Computed values

Within DFT-r2SCAN, TiPd2 (space group Immm) is found to have a mean atomic volume of 15.2 Å^3/atom.